{"compound": "Mg2ZnGa4", "space_group": "I4/mmm", "method": "DFT-r2SCAN", "modulus of elasticity in shear [GPa]": 28, "Young's modulus [GPa]": 74}
{"compound": "aluminum arsenide Al5As2", "space_group": "P-4m2", "method": "DFT-r2SCAN", "formation enthalpy [eV/atom]": -0.23}
{"compound": "Sr2BeSi2O7", "space_group": "P-42_1m", "method": "DFT-r2SCAN", "high-frequency relative permittivity": 2.82, "frequency of the lowest-lying optic mode at the zone centre [cm-1]": 76, "frequency of the highest optical mode at the Γ point (LO–TO splitting included) [cm-1]": 1094}
{"compound": "intermetallic V2W", "space_group": "Fd-3m", "method": "DFT-r2SCAN", "D_calc [g/cm³]": 11.25, "formation energy ΔEcp relative to the most competing phases [meV atom⁻¹]": 8, "energy of cohesion [eV/atom]": 5.82, "density of states at the Fermi level [per eV per atom]": 0.48}
{"compound": "BeAlAsPo", "space_group": "R3m", "method": "r2SCAN+rVV10", "bulk modulus K [GPa]": 63}
{"compound": "hafnium nickel palladium germanide Hf2NiPdGe2", "space_group": "P-4m2", "system": "(110) slab, spin-restricted", "method": "DFT-r2SCAN", "surface energy per unit area [J/m^2]": 2.02}
{"compound": "copper palladium oxide Cu3PdO3", "space_group": "C2/c", "method": "r2SCAN+U", "net spin moment [μB/atom]": 0.00}
{"compound": "Li12Ca2La2Te3", "space_group": "R-3m", "method": "r2SCAN, from the optical spectrum", "ħω_p (Drude) [eV]": 3.46}
{"compound": "thulium bismuth oxide TmBiO3", "space_group": "R-3", "method": "DFT-PBEsol", "PBEsol energy gap between non-f states at the valency found in the Hubbard-I limit [eV]": 2.8}
{"compound": "cesium chromium telluride Cs2Cr2Te3", "space_group": "P-1", "method": "DFT-r2SCAN", "theoretical Eg [eV]": 0.66}
{"compound": "BeMoO4 (beryllium molybdate)", "space_group": "F-43m", "system": "(112) slab", "method": "DFT-r2SCAN", "surface energy per unit area [J/m^2]": 0.35}
{"compound": "Zn(OH)2·H2O", "space_group": "R3", "method": "DFT-r2SCAN", "static dielectric constant ε0": 5.2}